Calculated properties

r2SCAN meta-GGA run on Na₄O₅Pu in I4/m, tetragonal finished: density = 5.39 g/cm³, cohesive energy = 4.44 eV/atom
r²SCAN+rVV10 run on Cs₂O in Fm-3m, cubic finished: density = 5.21 g/cm³, cohesive energy = 2.60 eV/atom [expt.: Cs2O (CdCl2 type, R-3m): density 4.69 g/cm³ (pycnometric); Cs2O (R-3m): cohesive energy 2.47 eV per atom (atomization enthalpy at 298 K, from measured heats, thermochemical cycle)]
r2SCAN meta-GGA run on BK₂LiO₃ in C2, monoclinic finished: density = 2.53 g/cm³, energy above competing phases = -13 meV/atom, cohesive energy = 4.80 eV/atom [expt.: density 2.5 g/cm³ (single crystal, calculated from the measured cell, X-ray diffraction)]
r2SCAN meta-GGA run on Cs₂FeGaS₄ in C2/m, monoclinic finished: density = 3.49 g/cm³, energy above competing phases = 34 meV/atom, cohesive energy = 3.73 eV/atom
DFT (PBE) run on Ga₃Mn₁₅Sb₂ in I4/mmm, tetragonal finished: density = 8.01 g/cm³, energy above competing phases = 40 meV/atom, cohesive energy = 3.60 eV/atom, states at Fermi level = 0.81 per eV per atom
r2SCAN meta-GGA run on Na7LiO4 in Pm finished: density = 2.64 g/cm³, energy above competing phases = 73 meV/atom, cohesive energy = 3.07 eV/atom
r2SCAN meta-GGA run on Er3Pd7P4 in C2/m finished: density = 9.96 g/cm³, energy above competing phases = 7 meV/atom, states at Fermi level = 0.55 per eV per atom
r2SCAN meta-GGA run on PtS₂Zr in P3m1, trigonal finished: density = 7.46 g/cm³, cohesive energy = 5.42 eV/atom, states at Fermi level = 0.048 per eV per atom
r2SCAN meta-GGA run on ordered Cs₀.₅Na₀.₅Cu₃S₂ in R3m, rhombohedral finished: density = 3.51 g/cm³, energy above competing phases = 54 meV/atom, cohesive energy = 3.61 eV/atom
DFT (PBE) run on AgO₃V in Pbcm, orthorhombic finished: density = 4.86 g/cm³, energy above competing phases = 43 meV/atom, cohesive energy = 5.11 eV/atom [expt.: AgO3V (orthorhombic): density 5200 kg/m³]
DFT (PBEsol) run on Co₂H₂Li in P-3m1, trigonal finished: density = 5.88 g/cm³, states at Fermi level = 0.68 per eV per atom
r²SCAN+rVV10 run on Hf₂O₆Te in C2/c, monoclinic finished: density = 8.59 g/cm³, energy above competing phases = 101 meV/atom, cohesive energy = 6.52 eV/atom